Calculated properties

* dissociative electron attachment to gas-phase SnH2I2 yielding I⁻ and SnH2I: B2GP-PLYP-D3(BJ)//ωB97X-D3(BJ) (remark: not checked against measurements) 0 K thermochemical limit for the reaction -0.23 eV
* gas-phase dissociative electron attachment e⁻ + GaMe2(iBu) → GaMe(iBu) + CH3⁻: r²SCAN-D4//ωB97X-D3(BJ) (remark: not checked against measurements) 0 K thermochemical limit for the reaction 3.10 eV
* the gas-phase dissociative electron attachment e⁻ + SiMe2(NEtMe) → SiMe2 + NEtMe⁻: r²SCAN-D4//ωB97X-D3(BJ) (remark: not checked against measurements) 0 K thermochemical limit for the reaction 2.44 eV
* the gas-phase ion-pair formation e⁻ + HfClBr → HfBr⁺ + Cl⁻ + e⁻: CCSD(T)//ωB97X-D3(BJ) (remark: not checked against measurements) 0 K thermochemical limit for the reaction 8.68 eV
* gas-phase dissociative electron attachment e⁻ + Ru(EtCp)Me → RuMe⁻ + EtCp: PBE0-D3(BJ)//ωB97X-D3(BJ) (remark: not checked against measurements) 0 K thermochemical limit for the reaction 3.10 eV
* the gas-phase dissociative ionization e⁻ + Hf(NMe2)3(OiPr) → Hf(NMe2)3⁺ + OiPr + 2 e⁻: B2GP-PLYP-D3(BJ)//ωB97X-D3(BJ) (remark: not checked against measurements) 0 K thermochemical limit for the reaction 10.65 eV
* SiBr⁻ + Br dissociation channel of electron attachment to an isolated SiBr2 molecule: PBE0-D3(BJ)//ωB97X-D3(BJ) (remark: not checked against measurements) 0 K thermochemical limit for the reaction 2.27 eV
* gas-phase ion-pair formation e⁻ + Nb(NMe2)3 → Nb(NMe2)2⁺ + NMe2⁻ + e⁻: r²SCAN-D4//ωB97X-D3(BJ) (remark: not checked against measurements) 0 K thermochemical limit for the reaction 8.31 eV
* reaction SnF2(NH2)2(g) + e⁻ → SnF(NH2)2⁺(g) + F(g) + 2e⁻: CCSD(T)//ωB97X-D3(BJ) (remark: not checked against measurements) 0 K thermochemical limit for the reaction 12.54 eV
* dissociative electron attachment to gas-phase SiBr2 yielding Br⁻ and SiBr: ωB97M-V//ωB97X-D3(BJ) (remark: not checked against measurements) 0 K thermochemical limit for the reaction 0.47 eV
* gas-phase dissociative electron attachment e⁻ + BH(NEtMe) → BH + NEtMe⁻: ωB97M-V//ωB97X-D3(BJ) (remark: not checked against measurements) 0 K thermochemical limit for the reaction 3.96 eV
* the gas-phase ion-pair formation e⁻ + RuCl3(NH2) → RuCl2(NH2)⁺ + Cl⁻ + e⁻: ωB97M-V//ωB97X-D3(BJ) (remark: not checked against measurements) 0 K thermochemical limit for the reaction 7.75 eV